Compound  System  Functional  Remark  non-dissociative adsorption energy (negative if bound) [eV]
amorphous HfO$_2$ with 6.7 OH/nm²  tris(cyclopentadienyl)lanthanum adsorbed, 1.19 nm² supercell  optB88-vdW//r2SCAN+rVV10  not checked against measurements; one patch of a glass that a learned potential made  -1.67